GGA-PBEsol run on B1 InN, lattice parameters set to HfN values (remark: doubtful: two programs disagree under PBEsol) finished: Poisson's ratio (Hill average) = 0.288, longitudinal speed of sound in a polycrystal = 7.078 km/s